Calculated properties

cubic perovskite BaNbO₃ by r2SCAN → DOS near EF (about ±0.2 eV) 0.253 states/eV per atom, G_VRH 100.7 GPa, E_Hill 255.7 GPa, C11 348.6 GPa, C12 103.3 GPa, C44 88.26 GPa
La₂PtAs₂ (space group P6₃/mmc, #194), biaxially strained by +3% in the (0001) plane by PBEsol → DOS near EF (about ±0.2 eV) 0.096 states/eV per atom, elastic strain energy 24.71 meV/atom, average of the two in-plane principal stresses (tension taken as positive) 5.246 GPa
Ni6ZnCd (space group P-6m2) by v2-sregTM → DOS near EF (about ±0.2 eV) 0.928 states/eV per atom, near-EF spin polarization -58.46 %, maximum site-projected spin moment 0.476 Bohr magnetons
MgHg₃S₂Se₂ (space group R3̄m, #166) by PBEsol → DOS near EF (about ±0.2 eV) 0.408 states/eV per atom
Al₅N₃PBi (space group R3m, #160) by HSE06 → DOS near EF (about ±0.2 eV) 0.115 states/eV per atom
Zr6CrSb2 (space group P-62m) by MVS → DOS near EF (about ±0.2 eV) 0.874 states/eV per atom
ScNb₃C₂P₂ (space group P3m1, #156), +1% strain along [11̄00], no Poisson relaxation by SG4 → DOS near EF (about ±0.2 eV) 0.231 states/eV per atom
Ga3BiTe2 (space group I4/mmm) by LDA → DOS near EF (about ±0.2 eV) 0.380 states/eV per atom
Pt5PdZn4 (space group P4/mmm) by PBEsol+SOC → DOS near EF (about ±0.2 eV) 0.442 states/eV per atom
TiIr₄Ge₃ (space group I4/mmm, #139) by rev-vdW-DF2 → DOS near EF (about ±0.2 eV) 0.895 states/eV per atom
TiPt2Al (space group P4/mmm), on the lattice of TiCu2Al by PBEsol → DOS near EF (about ±0.2 eV) 0.741 states/eV per atom, average band velocity magnitude at EF 3.888 10⁵ m/s
Zr₄CoSi₄ (space group C2/m, #12) by HSE06 → DOS near EF (about ±0.2 eV) 0.245 states/eV per atom